DFT results

According to r²SCAN+rVV10, Pca2₁ ZrO2 with Y on 3.12% and Ta on 3.12% of the cation sites (mechanically free, single Zr30YTaO64 SQS, monodomain, long axis as 1, polarization as 3, sign of P taken from the fluorite reference) (remark: not checked against measurements) has an elastic constant C44 of 87 GPa, an elastic constant C55 of 88 GPa and an elastic constant C66 of 125 GPa.